Computed values

compound	symmetry	system	measured	method	remark	result
monoclinic Ca₃MgZn₂N₂Sb₂	Pm, No. 6	-	-	vdW-DF3-opt1	-	near-Fermi-level density of states (DOS, window half-width ≈ 0.2 eV) 0.049 states/eV per atom
NiAg3Al3	R3m	-	-	GGA-PBEsol	-	near-Fermi-level density of states (DOS, window half-width ≈ 0.2 eV) 0.360 states/eV per atom
monoclinic GaB₄AsSb₄	Cm, No. 8	-3.6% biaxial strain in the (001) plane	-	GGA-PBEsol	-	near-Fermi-level density of states (DOS, window half-width ≈ 0.2 eV) 0.115 states/eV per atom; strain energy per atom 26.48 meV atom⁻¹; average in-plane normal stress (+ tensile, − compressive) -5.878 GPa
tetragonal La₂MnIr₃As₄	P-4m2, No. 115	-	-	r²SCAN	doubtful	near-Fermi-level density of states (DOS, window half-width ≈ 0.2 eV) 0.427 states/eV per atom
tetragonal ScCr₄C₄	I4/m, No. 87	at 4 GPa	-	mTASK	-	near-Fermi-level density of states (DOS, window half-width ≈ 0.2 eV) 0.668 states/eV per atom
trigonal SrLaZn₂Si₂	P-3m1, No. 164	+1.5% biaxial strain in the (0001) plane	-	LDA	-	near-Fermi-level density of states (DOS, window half-width ≈ 0.2 eV) 0.433 states/eV per atom
L12 Fe₃Ga	-	-2.25% uniaxial strain along [111], other dimensions held	unstrained Fe3Ga (Fm-3m): ordered moment 1.5 μB (for Fe, 298 K, site A)	r2SCAN+SOC	-	near-Fermi-level density of states (DOS, window half-width ≈ 0.2 eV) 0.367 states/eV per atom; maximum spin magnetic moment on a single atom 2.490 Bohr magnetons; max. abs. orbital moment on a single atom 0.045 Bohr magnetons
trigonal AcAgSeO₆	P312, No. 149	-	-	GGA-PBEsol	-	near-Fermi-level density of states (DOS, window half-width ≈ 0.2 eV) 0.878 states/eV per atom
tetragonal IrAl₈	I4/mmm, No. 139	-2.25% biaxial strain in the (110) plane, other dimensions held	-	TASK	-	near-Fermi-level density of states (DOS, window half-width ≈ 0.2 eV) 0.372 states/eV per atom
hexagonal NbB₂	-	+1.2% biaxial strain in the (10-10) plane	-	r²SCAN	-	near-Fermi-level density of states (DOS, window half-width ≈ 0.2 eV) 0.350 states/eV per atom; average band velocity magnitude at EF 8.204 10⁵ m/s; strain energy per atom 5.065 meV atom⁻¹; average in-plane normal stress (+ tensile, − compressive) 7.346 GPa
L12 AgCu3	Pm-3m	-	-	OFR2	doubtful: the k-mesh, or the interpolation on it, may be too coarse	near-Fermi-level density of states (DOS, window half-width ≈ 0.2 eV) 0.335 states/eV per atom; average band velocity magnitude at EF 8.860 10⁵ m/s
tetragonal Ir₂SnB₂	I4/mmm, No. 139	-	-	GGA-PBEsol	-	near-Fermi-level density of states (DOS, window half-width ≈ 0.2 eV) 0.303 states/eV per atom
monoclinic ZrPdSi₃	P2/m, No. 10	-	-	HSE03	-	near-Fermi-level density of states (DOS, window half-width ≈ 0.2 eV) 0.211 states/eV per atom
tetragonal LuSi₂	I4₁/amd, No. 141	-	-	optB88-vdW	-	near-Fermi-level density of states (DOS, window half-width ≈ 0.2 eV) 0.335 states/eV per atom
Fe7Ga	I4/mmm	on the lattice of Fe7Sn	-	GGA-PBEsol	-	near-Fermi-level density of states (DOS, window half-width ≈ 0.2 eV) 0.756 states/eV per atom; near-EF spin polarization -16.46 %; maximum spin magnetic moment on a single atom 2.388 Bohr magnetons
trigonal Ta₂VS₆	P-31m, No. 162	-	-	r2SCAN+D3(BJ)	-	near-Fermi-level density of states (DOS, window half-width ≈ 0.2 eV) 0.325 states/eV per atom; near-EF spin polarization 32.97 %; maximum spin magnetic moment on a single atom 1.984 Bohr magnetons
monoclinic HfWSe₄	P2/m, No. 10	+2.25% biaxial strain in the (001) plane, other dimensions held	-	rVV10	-	near-Fermi-level density of states (DOS, window half-width ≈ 0.2 eV) 0.627 states/eV per atom; strain energy per atom 9.675 meV atom⁻¹; average in-plane normal stress (+ tensile, − compressive) 2.802 GPa
tetragonal HfVAg	P4/nmm, No. 129	-	-	r2SCAN+SOC	-	near-Fermi-level density of states (DOS, window half-width ≈ 0.2 eV) 0.957 states/eV per atom
Ag3BiSe4	I-42m	-	-	HSE	-	near-Fermi-level density of states (DOS, window half-width ≈ 0.2 eV) 0.206 states/eV per atom
1T-NbTe₂	P-3m1, No. 164	-1.6% uniaxial strain along [11-20]	-	r²SCAN	-	near-Fermi-level density of states (DOS, window half-width ≈ 0.2 eV) 0.615 states/eV per atom; average band velocity magnitude at EF 4.679 10⁵ m/s
tetragonal Ba₂In₅Al₃	P-4m2, No. 115	-	-	r²SCAN	doubtful	near-Fermi-level density of states (DOS, window half-width ≈ 0.2 eV) 0.268 states/eV per atom
orthorhombic VSe₃	Cmcm, No. 63	at 1 GPa	-	LDA	-	near-Fermi-level density of states (DOS, window half-width ≈ 0.2 eV) 0.419 states/eV per atom
trigonal Pt₂Mg₃	P-3m1, No. 164	-	-	GGA-PBEsol	-	near-Fermi-level density of states (DOS, window half-width ≈ 0.2 eV) 0.384 states/eV per atom; VRH shear modulus G 39.91 GPa; polycrystalline Young's modulus (Hill) 104.8 GPa; C11 143.1 GPa; C12 72.83 GPa; C13 58.22 GPa
orthorhombic Ca₂Al₃Ga₅	Amm2, No. 38	-	-	HSE12+SOC	-	near-Fermi-level density of states (DOS, window half-width ≈ 0.2 eV) 0.189 states/eV per atom
tetragonal La₂Li₃AlGa₄	P-4m2, No. 115	-	-	WC	-	near-Fermi-level density of states (DOS, window half-width ≈ 0.2 eV) 0.622 states/eV per atom
tetragonal Au₄Cu₃In	I4/mmm, No. 139	-	-	v2-sregTM	-	near-Fermi-level density of states (DOS, window half-width ≈ 0.2 eV) 0.342 states/eV per atom
hexagonal SrAu₂	P6/mmm, No. 191	-	-	r²SCAN	-	near-Fermi-level density of states (DOS, window half-width ≈ 0.2 eV) 0.294 states/eV per atom; average band velocity magnitude at EF 8.490 10⁵ m/s; VRH shear modulus G 18.28 GPa; polycrystalline Young's modulus (Hill) 49.67 GPa; C11 112.2 GPa; C12 86.74 GPa
tetragonal ScSbS	P4/nmm, No. 129	+1.5% uniaxial strain along [001]	-	r²SCAN	-	near-Fermi-level density of states (DOS, window half-width ≈ 0.2 eV) 0.106 states/eV per atom; strain energy per atom 2.122 meV atom⁻¹; tension-positive uniaxial stress 2.035 GPa
orthorhombic Ni₄InSn₂Sb	Pmm2, No. 25	on the lattice of Au4InSn2Sb	-	r²SCAN	doubtful: a control may not isolate what it is meant to, or may not be quite as described	near-Fermi-level density of states (DOS, window half-width ≈ 0.2 eV) 0.897 states/eV per atom
trigonal NbMoCN	P3m1, No. 156	-	-	HSE	-	near-Fermi-level density of states (DOS, window half-width ≈ 0.2 eV) 0.229 states/eV per atom
La4GeSi3	Pmm2	-1.5% biaxial strain in the (001) plane	-	GGA-PBEsol	-	near-Fermi-level density of states (DOS, window half-width ≈ 0.2 eV) 0.865 states/eV per atom; strain energy per atom 5.082 meV atom⁻¹; average in-plane normal stress (+ tensile, − compressive) -2.232 GPa
trigonal Ni₂Ag₂In₅Bi	P3m1, No. 156	-1.5% biaxial strain in the (0001) plane	-	r²SCAN	-	near-Fermi-level density of states (DOS, window half-width ≈ 0.2 eV) 0.457 states/eV per atom; average in-plane normal stress (+ tensile, − compressive) -1.871 GPa